We ran r²SCAN ΔSCF on r²SCAN+rVV10 geometries on a Si atom (in H7NSi3; bonded to 2 H and N, and to O of the surface; one of 2 alike) of reacted trisilylamine (split into H8NSi3 (on Hf and O) and H (on Hf)) on clean monoclinic HfO2(001) slab (θ = 0.95 nm⁻²) (remark: not checked against measurements; the surface is metastable, as it has a lower form; other products may be lower) and found that its core-level Si 2p3/2 binding-energy shift (relative to Si bonded to 3 H and N in gaseous SiH3(NSi2H6)) is -0.21 eV, its initial-state part of the Si 2p3/2 shift (relative to Si bonded to 3 H and N in gaseous SiH3(NSi2H6)) is 1.09 eV and its final-state (screening) part of the Si 2p3/2 shift (relative to Si bonded to 3 H and N in gaseous SiH3(NSi2H6)) is -1.30 eV.